Computed values

[HSE06 hybrid DFT] MgRh4Ge6 [#121], neutral interstitial N atom (N_i), 33-atom cell, chemical potentials of the pure elements (remark: doubtful: it includes the strain energy of another functional's geometry): E_f = 1.9 eV
[TM] Hf3TiIr2Al16 [#107]: density of states within about 0.4 eV of the Fermi energy = 0.394 states/eV per atom
[HSE12s] (110)-oriented LaScZn2 surface [#123], 9.7 Å thick film: electron work function = 3.4 eV
[PET-OMat-S (machine-learned potential)] Cu3AlGa2Te6 [#157]: polycrystalline transverse sound velocity = 1.836 km/s, θD from the mean sound velocity = 200.7 K